Computed values

gaseous Ni(allyl)(hfac)⁻, doublet, anion of: (allyl)(hexafluoroacetylacetonato)nickel by PBE0-D3(BJ)//ωB97X-D3(BJ) -> electronic energy difference E(quartet) − E(doublet) 0.38 eV